Simulation summary

GW (G0W0@PBE) predicts that a 2D slab of ZnSnS2 in Cm (2 layers thick) has a calculated minimum direct band gap of 3.551 eV. BEEF-vdW predicts that the (10-10) face of Zn2Ni2Ge in P-3m1 (10.2-Å-thick slab) (remark: doubtful: it includes the strain energy of another functional's geometry) has a surface energy per unit area of 1.41 J m-2.